crystal  symmetry  case  theory  result
TaNbGe4  C2/m  -  PBEsol+SOC  density of states within about 0.2 eV of the Fermi level 0.290 states/eV per atom
CaZnTeO5  C2/c  neutral vacant zinc site, 32-atom simulation cell  r2SCAN meta-GGA  mean outward shift of the defect site's first shell of neighbours -0.010 Å; largest shift of a host atom 0.666 Å
Zr2Ni2Sb (100) surface  P4/mbm  10.2 Å slab  HSE06 hybrid DFT  density of states within about 0.2 eV of the Fermi level 0.441 states/eV per atom
Rh4Al (110) surface  I4/m  16.9 Å slab  HISS  work function 4.6 eV